RPBE//rev-vdW-DF2 predicts that c-[C(C(C)(CH3))CHCHC(C)CHCH]* → c-[C(C(C)(CH3))CHCC(C)CHCH]* + H* on Ru(10-11) has an activation barrier from the adsorbed reactant of 0.80 eV.
RPBE//rev-vdW-DF2 gives the reaction BH3* → BH2* + H* on Rh(211) an activation barrier from the adsorbed reactant of 0.15 eV and an energy of the transition state relative to the gas-phase reactant of -2.00 eV.
RPBE//rev-vdW-DF2 gives the dissociation of TiCl* into Ti* and Cl* on Si-terminated C49 TiSi2(021) (lattice parameters a < c < b) (remark: the surface itself rearranges) an activation barrier from the adsorbed reactant of 1.53 eV.
r²SCAN+rVV10//rev-vdW-DF2 predicts that SiCl3CH3(a) → CH3(a) + SiCl3(a) on the tungsten (110) surface (remark: the same calculation in rev-vdW-DF2 missed its lab check; the path may rise further; only an estimate, as no saddle converged; further bonds break past the saddle) has an activation barrier from the adsorbed reactant of 0.08 eV and an energy of the transition state relative to the gas-phase reactant of -0.71 eV.
optB88-vdW//rev-vdW-DF2 gives the dissociation step Zn(C5H7O2)* → Zn* + C5H7O2* (C5H7O2 = acetylacetonate) on Ir(111) (acac: acetylacetonate) (remark: the same calculation in rev-vdW-DF2 missed its lab check) an activation barrier from the adsorbed reactant of 0.61 eV.
optB88-vdW//rev-vdW-DF2 gives SiIN(CH3)2(ads) → N(CH3)2(ads) + SiI(ads) on hexagonal MoSi2(10-11) (Si termination) (remark: the same calculation in rev-vdW-DF2 missed its lab check) an activation barrier from the adsorbed reactant of 0.55 eV.
RPBE//rev-vdW-DF2 gives the reaction MoCpN(CO)2* → MoCp(CO)2* + N* on Mo(110) (remark: the saddle has no imaginary mode on a rigid slab) an activation barrier from the adsorbed reactant of 0.82 eV.
rev-vdW-DF2 predicts that the dissociation of adsorbed SiI2CH3 into adsorbed SiICH3 and I on Cu(111) (remark: this method missed its lab check; the saddle is mainly another motion than the bond's breaking; further bonds break past the saddle; the top lies below the separated reactants or products) has an activation barrier from the adsorbed reactant of 0.29 eV.